First-principles data

crystal; space group; case; functional; remark; result
Gd5V2O12; C2; neutral O vacancy (site 6 of 6), 38-atom cell; DFT-r2SCAN; -; "net spin magnetic moment per cell 74 Bohr magnetons; largest single-site spin moment (m_max) 6.759 Bohr magnetons"
rhombohedral Bi2Se3; R-3m; Ti substituting for Bi, 1 in 14; r2SCAN+D3(BJ); -; "net spin magnetic moment per cell 0.991 Bohr magnetons; largest single-site spin moment (m_max) 0.873 Bohr magnetons"
CuFe4NiO8; C2/m, monoclinic; Mn_Fe center (4-fold site), 25% Mn-doped; AM05; doubtful: the moment doesn't fit the electron count, so bands are partly filled on this k-mesh; "net spin magnetic moment per cell 12.35 Bohr magnetons; largest single-site spin moment (m_max) 3.719 Bohr magnetons"
CdAl2SnO6; R3, rhombohedral; Na_Cd center, 1-in-7 replacement; DFT (LDA); doubtful; "net spin magnetic moment per cell 0.000 Bohr magnetons; largest single-site spin moment (m_max) 0.000 Bohr magnetons"
FrRbSb3; Fmmm; Sn substituting for Sb (site 1 of 2), 1 in 18; DFT-r2SCAN; doubtful: the moment doesn't fit the electron count, so bands are partly filled on this k-mesh; "net spin magnetic moment per cell 0.750 Bohr magnetons; largest single-site spin moment (m_max) 0.115 Bohr magnetons"
Cd4STe3; Pmm2, orthorhombic; Sb_Cd center (next to 4 Te), 1-in-16 replacement; r2SCAN+D3(BJ); doubtful: the moment doesn't fit the electron count, so bands are partly filled on this k-mesh; "net spin magnetic moment per cell 0.750 Bohr magnetons; largest single-site spin moment (m_max) 0.281 Bohr magnetons"
zinc-blende ZnSe; -; Ni_Zn center, 6.25% Ni-doped; DFT-HSE06; -; net spin magnetic moment per cell 2 Bohr magnetons
thortveitite-type In2Si2O7; -; As_O center (site 3 of 3), 1-in-28 replacement; BEEF-vdW; -; "net spin magnetic moment per cell 1 Bohr magnetons; largest single-site spin moment (m_max) 0.350 Bohr magnetons"
CuSiO3; Pmma; Mo substituting for Si, 1 in 8; LDA+U; "not the ground state; doubtful"; "net spin magnetic moment per cell 6 Bohr magnetons; largest single-site spin moment (m_max) 0.714 Bohr magnetons"
Ba8AgAs5; I-4, tetragonal; neutral Ag_As center (site 1 of 2), 28-atom supercell; DFT-r2SCAN; doubtful: the moment doesn't fit the electron count, so bands are partly filled on this k-mesh; "net spin magnetic moment per cell 1 Bohr magnetons; largest single-site spin moment (m_max) 0.102 Bohr magnetons"
InGa3P2As2; P3m1, trigonal; neutral V_P center (next to 1 Ga and 3 In), 32-atom supercell; DFT-r2SCAN; doubtful: the moment doesn't fit the electron count, so bands are partly filled on this k-mesh; "net spin magnetic moment per cell 0.791 Bohr magnetons; largest single-site spin moment (m_max) 0.090 Bohr magnetons"
Na2GaI3; C2/m, monoclinic; Te_I center (site 1 of 2), 1-in-15 replacement; DFT-r2SCAN; -; "net spin magnetic moment per cell 1 Bohr magnetons; largest single-site spin moment (m_max) 0.190 Bohr magnetons"
HFeO2; P1, triclinic; neutral O_i center, 32-atom supercell; TASK; -; "net spin magnetic moment per cell 0.000 Bohr magnetons; largest single-site spin moment (m_max) 4.191 Bohr magnetons"
Tl5Te2Br; I4/mcm, tetragonal; neutral V_Br center, 32-atom supercell; DSH; doubtful; "net spin magnetic moment per cell 0.000 Bohr magnetons; largest single-site spin moment (m_max) 0.000 Bohr magnetons"
Mg8PSe7; Imma, orthorhombic; dopant pair: middle; r2SCAN+D3(BJ); -; "net spin magnetic moment per cell 2 Bohr magnetons; largest single-site spin moment (m_max) 0.328 Bohr magnetons"
Na4Ag2PSb; Amm2, orthorhombic; Ge_Sb center, 1-in-4 replacement; DFT-r2SCAN; -; "net spin magnetic moment per cell 1 Bohr magnetons; largest single-site spin moment (m_max) 0.248 Bohr magnetons"
CsAuCdSe2; C2/m, monoclinic; neutral V_Cd center, 30-atom supercell; DFT-HSE06; doubtful; net spin magnetic moment per cell 2 Bohr magnetons
AgPS4; P-1, triclinic; neutral V_Ag center (site 2 of 2), 36-atom supercell; rev-vdW-DF2; -; "net spin magnetic moment per cell 1.002 Bohr magnetons; largest single-site spin moment (m_max) 0.228 Bohr magnetons"
chalcopyrite CdSiAs2; -; Ru_Cd center, 1-in-10 replacement; DFT-PBEsol; doubtful: the moment doesn't fit the electron count, so bands are partly filled on this k-mesh; "net spin magnetic moment per cell 1.702 Bohr magnetons; largest single-site spin moment (m_max) 0.703 Bohr magnetons"
monoclinic WO3; P21/c; Ge substituting for W (site 2 of 2), 1 in 8; DFT-PBEsol; doubtful: the cell isn't fully relaxed; "net spin magnetic moment per cell 1.333 Bohr magnetons; largest single-site spin moment (m_max) 0.142 Bohr magnetons"
low cristobalite (SiO2); -; Zn_Si center, 1-in-8 replacement; DFT-r2SCAN; -; "net spin magnetic moment per cell 2 Bohr magnetons; largest single-site spin moment (m_max) 0.441 Bohr magnetons"
scheelite ZrGeO4; -; Re_Ge center, 1-in-8 replacement; DFT-r2SCAN; -; net spin magnetic moment per cell 1 Bohr magnetons
Li3MnO4; Pmn2_1, orthorhombic; F_O center (site 1 of 3), 12.5% F-doped; PBEsol+U; -; "net spin magnetic moment per cell 5 Bohr magnetons; largest single-site spin moment (m_max) 3.058 Bohr magnetons"
Ca5CoO6; C2/m, monoclinic; neutral Ca_i center, 36-atom supercell; SOGGA11; -; "net spin magnetic moment per cell 7 Bohr magnetons; largest single-site spin moment (m_max) 2.462 Bohr magnetons"
Fr4ClBr3; Pm-3m, cubic; neutral Br_i center, 32-atom supercell; HLE17; -; "net spin magnetic moment per cell 0.988 Bohr magnetons; largest single-site spin moment (m_max) 0.353 Bohr magnetons"
AcCN2F; P21/m; Sb substituting for C, 1 in 6; DFT-r2SCAN; -; "net spin magnetic moment per cell 1 Bohr magnetons; largest single-site spin moment (m_max) 0.305 Bohr magnetons"
Mg2ZnSSe2; Cmc21; Cu substituting for Zn, 1 in 8; DFT-PBEsol; -; "net spin magnetic moment per cell 1 Bohr magnetons; largest single-site spin moment (m_max) 0.317 Bohr magnetons"
Cs3MgH5; I4/mcm, tetragonal; Bi_Mg center, 1-in-4 replacement; vdW-DF2; -; "net spin magnetic moment per cell 1.002 Bohr magnetons; largest single-site spin moment (m_max) 0.238 Bohr magnetons"
BaLa2PdO5; P4/mbm, tetragonal; In_Pd center, 1-in-4 replacement; SCAN+rVV10; -; "net spin magnetic moment per cell 1 Bohr magnetons; largest single-site spin moment (m_max) 0.693 Bohr magnetons"
Mg2SnSiN4; P2_1, monoclinic; C_N center (site 4 of 4), 1-in-16 replacement; DFT-PBEsol; -; "net spin magnetic moment per cell 1 Bohr magnetons; largest single-site spin moment (m_max) 0.397 Bohr magnetons"
CoPO4; Pnma, orthorhombic; Ni_Co center, 12.5% Ni-doped; DFT-r2SCAN; "not the ground state; doubtful: two programs disagree under PBEsol"; net spin magnetic moment per cell 29 Bohr magnetons
Mg2InCr3S8; R-3m, rhombohedral; Ag_Mg center, 1-in-4 replacement; SCAN; not the ground state; "net spin magnetic moment per cell 17 Bohr magnetons; largest single-site spin moment (m_max) 2.980 Bohr magnetons"